Calculated properties

HSE06 on r2SCAN geometries run on one extra Rh atom in a BPSG network with three B and two P to every 14 Si, charge 0, mean over cells' lowest sites (remark: not checked against measurements; the glass is a bond-switching model) finished: solution energy (against a free Rh atom) = -1.41 eV